Calculated properties

| Formula | Case | Functional | Remark | Infrared intensity (per cell, field normal to the surface) [km/mol] |
|---|---|---|---|---|
| Si(001)-2×1 with adsorbed H on all spectator sites | band of the bend of H bonded to two Si (the lower in wavenumber of 2 such; one mode per cell) at the reacting site after the step Cl* + H* → HCl(g) (with both atoms from the first of two neighbouring top atoms that aren't dimerised (SiH-Cl and SiH-H); each site atom also has an outer H), A_cell = 2.4 nm² | rev-vdW-DF2 | not checked against measurements; the product may have lower forms | 0.0 |
| amorphous SiO2 with 4.1 OH/nm² | band of the antisymmetric deformation of CH3 bonded to C (2 modes per cell) at the reacting site after the step O-H* + Si(nPr)(OMe)3 → O-Si(nPr)(OMe)2* + MeOH, A_cell = 1.5 nm² | PBEsol | not checked against measurements; one small patch, and a learned potential made the glass; the product may have lower forms | 4.1 |